DFT results

- β-Si3N4(0001) with surface densities of 6.0 nm⁻² for NH2 and 6.0 nm⁻² for NH, band of the symmetric N-H stretch of weakly hydrogen-bonded NH2 bonded to Hf and Si (the higher in wavenumber of 2 such; one mode per cell) at the reacting site before the step N-HfCl(NH2)2* + NH3 → N-Hf(NH2)3* + HCl (earlier: HfCl4 binds at N-H and loses Cl as HCl, then NH3 replaces the grafted group's Cl with NH2, releasing HCl (twice)), 1.5 nm² per periodic cell: r2SCAN+rVV10 (remark: such values missed their lab check in r2SCAN+rVV10; rough for a hydrogen-bonded group) Morse-corrected vibrational frequency 3340 cm-1
- GaP (F-43m) with C on 3.12% of the P sites (7.7×10²⁰ cm⁻³), periodic array of neutral dopants, at the undoped r2SCAN lattice, no spin-orbit coupling: LAK on r2SCAN geometries (remark: the same calculation in HSE06 missed its lab check) free-hole optical mass m_opt 0.498 m_0, ħω_p 1.46 eV